interstitial N at the Σ7 (321)[-111] symmetric tilt grain boundary in CsCl-type NiAl, most stable solute configuration, Γ = 1/0.92 atoms/nm²
functional: r2SCAN
shortest N-Al distance from the solute: 1.94 Å
shortest N-Ni distance from the solute: 1.98 Å
Bader charge of the N solute: -2.31 e
Voronoi volume of the N solute: 8.1 Å³

amorphous indium gallium zinc oxide with an atomic ratio of In:Ga:Zn = 5:1:3, In atom (bonded to 5 O and 1 H; to 6 O without the defect; 1.89 Å from the defect) at an O vacancy holding one H (charge -1; as H on metal; the missing O was bonded to 2 In, 1 Ga and 1 Zn; nearest metals In at 1.8 Å, In at 1.9 Å, In at 2.7 Å, In at 3.3 Å and Ga at 3.6 Å)
functional: HSE06 on r2SCAN geometries
remark: such values missed their lab check, which had only other elements; a learned potential made the glass; it may ionize in a larger cell; metals trap two of the electrons, and in HSE06 such forms are almost never as stable as charge +1
quadrupole coupling C_Q of ¹¹⁵In: 192 MHz

SiC in F-43m, hexagonal stacking band of 4 layers on (111), two interfaces together, periodic repeat of 55 Å
functional: HSE06 on r2SCAN geometries
remark: not checked against measurements; not converged with the faults' spacing
theoretical band gap narrowing: 0.148 eV
valence band edge relative to the perfect crystal's: 0.146 eV
conduction band edge relative to the perfect crystal's: -0.002 eV

supported Al_3 cluster on Ru(0001) with a quarter-monolayer (2×2) adlayer of hcp-site O, most stable structure located, not reacted with the substrate
functional: PBEsol
remark: the same calculation in r2SCAN+rVV10 missed its lab check; rests on an intact structure that is metastable against reacting with the surface
binding energy per atom against isolated adatoms (positive if bound): 0.13 eV
energy to detach one atom as an isolated adatom: 0.31 eV
energy per atom relative to the bulk metal: -0.42 eV
binding energy per atom against free atoms (positive if bound): 4.23 eV

the gas-phase dissociative electron attachment e⁻ + GeH3I → GeH2I + H⁻
functional: B2GP-PLYP-D3(BJ)//ωB97X-D3(BJ)
remark: not checked against measurements
thermochemical threshold energy at 0 K: 2.86 eV

clean (0001) surface of β-Si3N4, O atom (bonded to 2 Si of the surface) of reacted O3 (split into O (on Si) and O2 (on N and Si)), coverage 0.67 × 10¹⁴ cm⁻²
functional: r2SCAN+rVV10
remark: the surface is metastable, as it has a lower form; other products may be lower
shortest bond length O-Si (to the surface): 1.62 Å
longest bond length O-Si (to the surface): 1.64 Å
height above the adsorbate-free surface's top heavy atom: -0.4 Å

4H-SiC (P63mc) with Sb on 2.78% of the Si sites (1.3×10²¹ cm⁻³), periodic array of neutral dopants, site beside 4 C (quasi-cubic), at the undoped r2SCAN lattice, site symmetry 3m, no spin-orbit coupling
functional: TASK on r2SCAN geometries
remark: the same calculation in HSE06 missed its lab check; another form is close in energy, and other methods may prefer it
optical effective mass along c (undoped host with as many electrons in rigid bands): 0.631 m_e
optical effective mass perpendicular to c (undoped host with as many electrons in rigid bands): 0.369 m_e

Si28B6P4O75 glass (a borophosphosilicate with Si, B and P in the atomic proportions 14:3:2), one CO2 molecule, static, min.-energy site, 1 cell, d(center–nearest atom) = 2.8 Å in pristine glass, min. contact d(O···O) = 2.78 Å
functional: r2SCAN+rVV10
remark: the glass is a bond-switching model
harmonic wavenumber of the guest with the glass held still (7th highest mode): 130 cm-1
harmonic wavenumber of the guest with the glass held still (8th highest mode): 110 cm-1
harmonic wavenumber of the guest with the glass held still (9th highest mode): 70 cm-1

pre-reactive complex for the protonolysis reaction RhCl3 + HI → RhCl2I + HCl in the gas phase, singlet state
functional: r2SCAN-D4//ωB97X-D3(BJ)
remark: not checked against measurements; a ground state's spin is unsure
enthalpy at 298 K relative to the separated reactants: -54.0 kJ/mol

the reaction cyclo[C(CHCH)CHCHCHCH]* → cyclo[C(CCH)CHCHCHCH]* + H* on Al/Co-terminated CoAl(110)
functional: RPBE//rev-vdW-DF2
remark: not checked against measurements
reaction energy (each species adsorbed separately): -0.24 eV

the aqueous cleavage of the In-O bond of In(OH)F(H2O)-OIn(OH)2(H2O) (a cluster model of In2O3) by HF, 3 further explicit waters, etchant at 1 mol/L, a path on which the metal first binds the new group
functional: PBE0-D3(BJ)/SMD//B3LYP-D4
remark: this method missed its lab check; the change with temperature is unreliable; the metal has fewer neighbors than in many solids, so may react far more easily than its film; the metal may hold too few waters; ωB97M-V's barriers on metals are below measured ones; forms with a further bridge, which can be much lower, were left out
log10 of the Eyring rate per bond in s⁻¹ (80 °C, 1 mol/L of etchant): 7.2

step in which adsorbed CH2CCHC and adsorbed O react to give adsorbed CHCCHC and adsorbed OH on Rh(111)
functional: harmonic transition-state theory on optB88-vdW//rev-vdW-DF2
remark: the same calculation in rev-vdW-DF2 missed its lab check on barriers
log10 of the forward rate constant in s⁻¹ (200 °C, per site at unit coverages): -2.2
log10 of the forward rate constant in s⁻¹ (300 °C, per site at unit coverages): 0.6
log10 of the forward rate constant in s⁻¹ (400 °C, per site at unit coverages): 2.5
log10 of the backward rate constant in s⁻¹ (300 °C, per site at unit coverages): 3.0